DFT results

When the (010) facet of orthorhombic ordered Ge0.75Si0.25 [Pmm2, no. 25] (H-terminated 19.5 Å slab) is calculated with HSE06, the distance between the film's outermost nuclei other than H is 17.07 Å and the shortest distance between two atoms other than H is 2.370 Å. We ran HISS on a gallium-for-silicon substitution (GaSi) (6-fold site) in triclinic SrAu3Si2 [P-1, no. 2] (1 out of 8) and found that its density of states within about 0.4 eV of the Fermi level is 0.291 states/eV per atom. When Bi substituting for Te in rock-salt SnTe [Fm-3m] (1 in 16) is calculated with PBEsol, the lattice constant a is 6.277 Å, the mean distance from the doped site to its 6 nearest neighbours is 3.107 Å and the change in volume per atom is -0.723 %. We ran HISS on the (010) facet of monoclinic FePdSb4 [P2_1/c, no. 14] (thickness t = 9.5 Å) and found that its calculated band gap is 0.00 eV. We ran vdW-DF2 on the (100) surface of CaRuNiGa2 [I-4m2] (6.2 Å film) and found that its density of states within about 0.2 eV of the Fermi level is 0.573 states/eV per atom. When trigonal ZrNb3Al2C2 [P3m1, no. 156] is calculated with PBEsol, the bulk modulus is 168 GPa. When the (10-10) surface of LaCu3Ge2 [P63/mmc] (3.5 Å film) is calculated with MACE-MPA-0 (machine-learned potential), the surface energy is 1.10 J/m². When tetragonal Au5Ag4 [I4/mmm, no. 139] is calculated with r2SCAN, the density of states within about 0.4 eV of the Fermi level is 0.272 states/eV per atom. When the (010) facet of orthorhombic Rh2Si [Pnma, no. 62] (thickness t = 7.8 Å) is calculated with SCAN+rVV10, the work function is 4.94 eV. We ran HSE06 on a neutral vacant palladium site (VPd) in tetragonal FePd2Cu [P4/mmm, no. 123] (pure-element reservoirs, 32-atom supercell) (remark: doubtful: it includes the strain energy of another functional's geometry) and found that its formation energy is 1.62 eV. We ran MACE-MPA-0 (machine-learned potential) on neutral antisite cobalt on the iron sublattice (CoFe) (site 1 of 6) in orthorhombic Fe14CoGe [Cmmm, no. 65] (pure-element reservoirs, 32-atom supercell) and found that its formation energy is 0.07 eV. We ran PBEsol on the (110) facet of tetragonal Ti2Rh [I4/mmm, no. 139] (thickness t = 10.7 Å) and found that its surface energy is 2.37 J/m².